Crystal	Functional	net magnetic moment μ [μ_B/atom]	measured
Heusler Fe2MnSi	PBEsol	0.75	saturation moment per atom 0.44 μB (L21, spontaneous magnetisation at 4.2 or 5 K)